Computed values

Formula & Symmetry & Case & Method & Enthalpy of formation [eV per atom] \\
\hline
Cs2Li2SiO4 & P-1 & - & r²SCAN & -2.37 \\
Ba1 Li4 S3 & I-42m & - & r2SCANh & -1.40 \\
Pt3 Rh2 Si3 Sr1 & Cmcm & - & r²SCAN & -0.86 \\
As3 Rb1 Zn4 & P6₃/mmc & - & r2SCAN+rVV10 & -0.35 \\
ThOs2 & P63/mmc & no spin & GGA-PBE & -0.24 \\
Gd1 Ge1 K1 Te4 & P2₁ & - & r²SCAN & -0.94 \\
NaInSi₂O₆ clinopyroxene & - & - & HSE & -2.49 \\
AuThN & I41/amd & - & r²SCAN & -1.36 \\
TlAgCdTe2 & Pnma & no spin & r2SCAN+rVV10 & -0.28 \\
cubic double perovskite Sr₂MnTeO₆ & - & - & HSE & -2.16 \\
Bi1 Cd2 I7 & P-1 & - & r2SCAN+rVV10 & -0.57 \\
B1 Cu2 Ga1 Se4 & I-4 & - & r²SCAN & -0.37 \\
Ba1 Cs1 Fe4 P4 & P4/mmm & - & r²SCAN & -0.64 \\
GdO(OH) & Pca21 & - & r²SCAN & -2.77 \\
Cs2 F5 Fe1 & P4/mmm & - & r2SCAN+U & -2.91 \\
YAlF6 & Fm-3m & - & r²SCAN & -4.15 \\